Calculated properties

optB88-vdW gives a 2D form of 1T-NbS₂ in P3̄m1 (5 layers) a workfunction of 5.6 eV.